crystal	space group	method	result
Ni2LaGe	R-3m	r²SCAN	ρ(300 K) 19.2 μΩ·cm
Cs3BAs2	P21/c	r2SCAN+rVV10	E_form -0.53 eV/atom
Ga6MgCaB2	P3m1	r²SCAN	E_form -0.01 eV/atom
LiGaO2 (lithium gallate)	I-42d	r²SCAN	total magnetic moment per atom 0.00 μB per atom